When the neutral Ir vacancy in cubic FeIr3 (Pm-3m, no. 221) (32-atom supercell, Fe-rich conditions) is calculated with PET-OMat-S (machine-learned potential), the formation energy is 1.91 eV.
When neutral Ga on the B site (site 2 of 2) in trigonal AlGaB2P4 (P3m1, no. 156) (supercell size: 32 atoms) is calculated with HSE06@PBE (remark: doubtful), the calculated maximum gap around the Fermi energy is 1.101 eV and the calculated gap between the highest occupied and lowest unoccupied levels is 1.101 eV.
We ran DFT-PBE on orthorhombic MoCo2B4 (100) (Immm, no. 71) (thickness t = 7.6 Å) and found that its electron work function is 5.19 eV.
When tetragonal HfVSi (100) (P4/nmm, no. 129) (thickness t = 3.6 Å) is calculated with DFT-r2SCAN, the E_surf is 2.71 J/m².
When rhombohedral Pb4SnSe5 (010) (R-3m, no. 166) (thickness t = 8.6 Å) is calculated with DFT-PBE, the ionization potential is 4.48 eV.
When orthorhombic VTiO4 (Cmmm, no. 65) is calculated with DFT (LDA), the DOS near EF (about ±0.2 eV) is 0.494 states/eV per atom, the spin polarization near the Fermi level is 97.70 % and the maximum local spin moment is 1.026 μ_B.
When a two-dimensional crystal of alpha-GeSe (1L) is calculated with DFT-r2SCAN (remark: doubtful: it includes the strain energy of another functional's geometry), the enthalpy of formation is -0.13 eV atom⁻¹.
We ran DFT-PBEsol on the (010) surface of TiNbMo2 (Imm2) (8.9 Å film) (remark: doubtful: it includes the strain energy of another functional's geometry) and found that its E_surf is 2.75 J/m².
We ran DFT-PBE on hexagonal Ni3CuSn2 (11-20) (P-6m2, no. 187) (thickness t = 4.3 Å) (remark: doubtful) and found that its DOS near EF (about ±0.2 eV) is 0.771 states/eV per atom.
When orthorhombic Si3CGe2 (100) (Imm2, no. 44) (thickness t = 5.4 Å) is calculated with DFT-PBE, the electron work function is 4.92 eV.
We ran DFT-PBEsol on zinc-blende SiGe (F-43m) and found that its arithmetic mean of the Voigt and Reuss shear moduli is 56.29 GPa, its Young's modulus (Voigt–Reuss–Hill average) is 137.3 GPa, its Poisson's ratio from the Hill-averaged bulk and shear moduli is 0.220, its vL (polycrystal) is 6.339 km s⁻¹, its transverse acoustic velocity vT in polycrystalline form is 3.801 km s⁻¹ and its Debye temperature from elastic constants is 450.5 K.
When monoclinic GeSiO4 (001) (P21/c, no. 14) (thickness t = 7.0 Å) is calculated with PBE+D3(BJ) (remark: doubtful: it includes the strain energy of another functional's geometry), the E_surf is 2.18 J/m².